First-principles data

r²SCAN+D3(BJ) gives monoclinic Sc2In4Te3S5 (Pm, No. 6) a d_min(Sc–first shell) of 2.501 Å and a longest Sc–neighbour distance in the first coordination sphere of 2.996 Å.